Calculated properties

α-cristobalite SiO2(101) with 4.9 single silanols per nm², band of the C-O stretch of CO bonded to Ru (the higher in wavenumber of 2 such; one mode per cell) at the reacting site after the step Ru(chd)(CO)3 → Ru(chd)(CO)2* + CO (chd = 1,3-cyclohexadiene), 1.6 nm² cell / rev-vdW-DF2 (remark: the product may have lower forms) / mean length of the stretching bonds 1.172 Å